{"formula": "Ta3Nb4Rh", "sg": "P4/mmm", "case": "(110) surface, 4.6 Å film", "xc": "HISS", "electron work function [eV]": 4.5}
{"formula": "Ge5SSe3Te", "sg": "R3m", "xc": "PET-OMat-S (machine-learned potential)", "remark": "without LO-TO splitting", "ω_max(Γ) [cm⁻¹]": 245}
{"formula": "In5As2Sb3", "sg": "Imm2", "case": "(100) surface plane, thickness t = 9.0 Å", "xc": "rMS-RPBEl", "CBM depth below vacuum [eV]": 3.7}
{"formula": "Au3In3BiSb2", "sg": "P3m1", "case": "mercury replacing gold (HgAu) (next to 4 In and 4 Sb), substituted fraction x = 1/12", "xc": "DFT (r2SCAN)", "density of states within about 0.4 eV of the Fermi energy [states/eV per atom]": 0.386}
{"formula": "Pb2CdSeTe2", "sg": "C2/m", "case": "(110) surface plane, thickness t = 8.3 Å", "xc": "DFT (LDA)", "IP [eV]": 5.0}
{"formula": "FeCoZn", "sg": "I4mm", "case": "(110) surface plane, thickness t = 10.1 Å", "xc": "TM", "remark": "doubtful: it includes the strain energy of another functional's geometry", "specific surface energy [J m⁻²]": 2.2}
{"formula": "MnAu2Sn6", "sg": "Immm", "case": "(110) surface plane, thickness t = 11.1 Å", "xc": "DFT (r2SCAN)", "electron work function [eV]": 4.4}
{"formula": "HfZrVS6", "sg": "Cm", "case": "nanosheet, 1-layer", "xc": "rVV10", "electron work function [eV]": 6.1}
{"formula": "keithconnite (Pd20Te7)", "case": "nickel replacing palladium (NiPd) (site 3 of 4), substituted fraction x = 1/20", "xc": "r2SCAN+rVV10", "remark": "doubtful: it includes the strain energy of another functional's geometry", "energy of substitution [eV]": 0.8}
{"formula": "LiSrCuF6", "sg": "P312", "case": "neutral missing fluorine atom (VF), cell size N_atoms = 27", "xc": "DFT (PBEsol)", "total spin moment per cell [Bohr magnetons]": 5, "highest spin moment of any atom [Bohr magnetons]": 1.117}
{"formula": "Ruddlesden-Popper Ba2SnO4", "sg": "I4/mmm", "case": "bismuth replacing tin (BiSn), substituted fraction x = 1/5", "xc": "r2SCAN+D3(BJ)-ATM", "total spin moment per cell [Bohr magnetons]": 1, "highest spin moment of any atom [Bohr magnetons]": 0.216}
{"formula": "Mg2Zn3SSe4", "sg": "R3m", "case": "neutral missing selenium atom (VSe) (next to 4 Mg), cell size N_atoms = 40", "xc": "DD-r2SCANH", "calculated widest band gap in the vicinity of the Fermi level [eV]": 2.492, "calculated gap between the highest occupied and lowest unoccupied levels [eV]": 2.492}
{"formula": "Rb2AgAuH6", "sg": "I4/mmm", "case": "neutral missing rubidium atom (VRb), 40-atom supercell, referenced to the pure elements", "xc": "DFT (r2SCAN)", "formation energy [eV]": 3.6}
{"formula": "Sn8Ge7Si", "sg": "P3m1", "case": "neutral missing tin atom (VSn) (site 4 of 8), 48-atom supercell, referenced to the pure elements", "xc": "hybrid DFT (HSE06)", "remark": "doubtful: it includes the strain energy of another functional's geometry", "formation energy [eV]": 1.3}
{"formula": "Cd2OSe", "sg": "I-42d", "case": "(110) surface plane, thickness t = 3.9 Å", "xc": "DFT (PBEsol)", "specific surface energy [J m⁻²]": 0.4}
{"formula": "FeSi2", "sg": "P4/mmm", "case": "Ge substituting for Si, 1 in 16", "xc": "hybrid DFT (HSE06)", "density of states within about 0.4 eV of the Fermi energy [states/eV per atom]": 0.277}
{"formula": "Ni2SiO4", "sg": "Fd-3m", "case": "palladium replacing nickel (PdNi), substituted fraction x = 1/8", "xc": "r2SCAN+rVV10", "remark": "doubtful", "total spin moment per cell [Bohr magnetons]": 16}
{"formula": "SnO", "sg": "Pca21", "case": "nanosheet, 1-layer", "expt.": "SnO (P4/nmm): ionisation energy = 4.65 eV (film, p-type, measured in air, photoelectron spectroscopy in air)", "xc": "r2SCAN+rVV10", "IP [eV]": 5.6}
{"formula": "CrIr3", "sg": "Pm-3m", "case": "iron replacing iridium (FeIr), substituted fraction x = 1/24", "xc": "DFT (r2SCAN)", "density of states within about 0.4 eV of the Fermi energy [states/eV per atom]": 0.727, "spin polarization around the Fermi energy [%]": 30.77, "total spin moment per cell [Bohr magnetons]": 15.35, "highest spin moment of any atom [Bohr magnetons]": 3.139}
{"formula": "In7AlAs8", "sg": "Pmm2", "case": "Si substituting for As (site 5 of 6), 6.25% Si", "xc": "hybrid DFT (HSE06)", "calculated widest band gap in the vicinity of the Fermi level [eV]": 0.466, "calculated gap between the highest occupied and lowest unoccupied levels [eV]": 0.000}
{"formula": "Mg6Pt5Ag", "case": "film, in (001) orientation,, ~14 Å thick ({101} of the parent tetragonal lattice), outermost Mg replaced by Zn", "xc": "HISS", "density of states within about 0.2 eV of the Fermi energy [states/eV per atom]": 0.232}
{"formula": "Ba5V5O14", "sg": "P-3m1", "case": "C substituting for O (2-fold site), 1 in 14", "xc": "TM", "density of states within about 0.4 eV of the Fermi energy [states/eV per atom]": 0.250, "spin polarization around the Fermi energy [%]": 71.05, "total spin moment per cell [Bohr magnetons]": 4.999, "highest spin moment of any atom [Bohr magnetons]": 1.844}
{"formula": "MgScCo4B4", "sg": "P4/mmm", "case": "neutral antisite cobalt on the boron sublattice (CoB) (site 2 of 2), cell size N_atoms = 40", "xc": "TASK", "density of states within about 0.4 eV of the Fermi energy [states/eV per atom]": 0.448}
{"formula": "Rb2Li2ZnCdSe4", "sg": "C222", "xc": "DFT (r2SCAN)", "average volume per atom [A^3/atom]": 26}
{"formula": "CsRbAu2S4", "sg": "P4/m", "xc": "DFT (PBEsol)", "S-wave velocity of the polycrystalline material [km/s]": 1.508, "Debye temperature (elastic) [K]": 166.2}
{"formula": "NbRuNiAl", "sg": "F-43m", "case": "(110) surface plane, thickness t = 6.4 Å", "xc": "hybrid DFT (HSE06)", "calculated band gap [eV]": 0.0}
{"formula": "BaZn2AlGe", "sg": "I4mm", "case": "(100) surface plane, thickness t = 13.3 Å", "xc": "HISS+SOC", "electron work function [eV]": 3.3}
{"formula": "Ag4CuIn3", "sg": "P3m1", "case": "neutral missing indium atom (VIn) (site 2 of 3), 32-atom supercell, referenced to the pure elements", "xc": "hybrid DFT (HSE06)", "remark": "doubtful: it includes the strain energy of another functional's geometry", "formation energy [eV]": 0.3}
{"formula": "Mg3RhPt2", "sg": "P-3m1", "xc": "DFT (PBEsol)", "minimum optical phonon frequency ω_min at the Γ point (imaginary modes negative) [cm⁻¹]": 62.53}
{"formula": "FrRb3Se2", "sg": "P-4m2", "case": "neutral missing francium atom (VFr), cell size N_atoms = 24", "xc": "hybrid DFT (HSE06)", "calculated widest band gap in the vicinity of the Fermi level [eV]": 2.184, "total spin moment per cell [Bohr magnetons]": 1, "highest spin moment of any atom [Bohr magnetons]": 0.074}
{"formula": "Fe2Ga2S5", "sg": "P-3m1", "xc": "hybrid DFT (HSE06)", "remark": "not the ground state", "calculated band gap [eV]": 1.6}
{"formula": "In3AlAsSb3", "sg": "Amm2", "case": "germanium replacing arsenic (GeAs), substituted fraction x = 1/4", "xc": "DFT (r2SCAN)", "energy of substitution [eV]": 1.2}